Simulation summary

* N3Ti2Zr (P-3m1, #164), (10-10) surface plane, slab thickness = 5.3 Å: r2SCAN meta-GGA work function Φ 4.1 eV
* CHf2N2Ti (P3m1, #156), (11-20) surface plane, slab thickness = 9.5 Å: rev-vdW-DF2 work function Φ 3.5 eV